First-principles data

Within r2SCAN, Ta at the coincidence interface of Cu(111) with Ta-terminated WC-type TaN(0001) (substituting for Cu 1.1 Å from the interface plane, one solute atom per 0.66 nm², matched at 4:3 surface cells, rotated by 30°, TaN strained by -0.6% and -0.6%) (remark: not checked against measurements; an idealized interface, with no sites tried inside the TaN) is found to have a segregation energy from a substitutional site in bulk Cu (negative if bound) of -0.20 eV.
niobium at the coincidence-lattice interface of copper (111) with the (0001) face of β-phase Si3N4 (one solute atom per 0.50 nm², matched at 9:1 surface cells, rotated by 0°, Si3N4 strained by -0.3% and -0.3%) was studied in PBEsol (remark: not checked against measurements; an idealized interface, with no sites tried inside the Si3N4), where its segregation energy from a substitutional site in bulk Cu (negative if bound) (most stable site) equals -0.50 eV.